DFT results

Formula; Space group; Case; Method; Remark; Result
NbW2Mo4(100) surface; I4mm; 7.9 Å film; PBEsol; doubtful: the cell's symmetry or starting geometry may have kept it from a lower structure; surface energy 3.81 J/m2
Sr2GeO4; Fddd; (010) surface, 13.0 Å film; r²SCAN+D3(BJ)-ATM; -; computed band gap 3.22 eV
CaLa2P(11-20) surface; R-3m; 8.0 Å film; HISS+SOC; -; work function 2.75 eV
Ba4AgAuO6; Cmcm; substitutional P on the O site (site 3 of 3), 1 in 12; vdW-DF-cx; doubtful; "net spin moment of the cell 0.500 μB; largest spin moment on one atom 0.318 μB"
majindeite (Mg2Mo3O8); -; -; r²SCAN+rVV10; doubtful: a label or description may not fit the structure that was computed; "computed widest gap near the Fermi level 1.044 eV; computed gap between filled and empty levels 1.044 eV"
CsMg2Cd2As3; P4mm; neutral Cd vacancy, 32-atom cell, from the pure elements; PBEsol; -; formation energy 1.64 eV
LaTiAlGe2; I-4m2; -; HISS; -; density of states within about 0.4 eV of the Fermi level 0.435 states/eV per atom
hexagonal β-CuCNS; -; substitutional Ta on the Cu site, 1 in 8; HSE06; doubtful: differences from other cells or methods may come from unequal k-meshes, smearings or other settings; largest spin moment on one atom 0.891 μB
Sr3Ga2As4; C2/m; -; r²SCAN; -; "lattice constant a 14.26 Å; lattice constant b 4.247 Å; lattice constant c 10.25 Å"
YGaAl2; P4/mmm; neutral Y interstitial, 32-atom cell, from the pure elements; r²SCAN+SOC; -; formation energy 0.67 eV
CoAuCu4Sn6; C2/m; (100) surface, 18.7 Å film; HSE12; -; work function 4.57 eV
Pt8PdAl2; C2/m; -; r²SCAN; -; density of states within about 0.4 eV of the Fermi level 0.665 states/eV per atom
Ag2CuAlSe4; I-4; neutral Se on the Ag site (site 1 of 2), 32-atom cell, from the pure elements; MACE-MPA-0 (machine-learned potential); -; formation energy 0.72 eV
TiNbFe4; F-43m; neutral Fe-on-Ti antisite, 24-atom cell, from the pure elements; r²SCAN; doubtful; formation energy 0.62 eV
PtPd5As; P4/mmm; Ga substituting for As, 1 in 4; r²SCAN+SOC; doubtful: it includes the strain energy of another functional's geometry; substitution energy -0.31 eV
Cu3Al; I4/mmm; substitutional Pd on the Cu site (site 2 of 2), 16.7% Pd; rev-vdW-DF2; -; density of states within about 0.4 eV of the Fermi level 0.316 states/eV per atom